amorphous InGaZnO4 (cooled at 270 K/ps), O atom (bonded to 2 In and 1 Ga; 3.04 Å from the defect) at interstitial H (charge +1; as a hydroxyl; nearest metals In at 2.6 Å, In at 2.7 Å, In at 2.8 Å, Ga at 2.8 Å and Zn at 2.9 Å) / r2SCAN (remark: not checked against measurements; a learned potential made the glass; includes a lasting rearrangement of the glass; without the cell's charged background, about 0.2 eV higher per unit of positive charge; with the core hole its sign may differ) / ΔEB(O 1s, initial state) with respect to the pristine-film O average 0.00 eV / initial-state O 1s core-level binding energy shift relative to the same atom in the defect-free structure 0.10 eV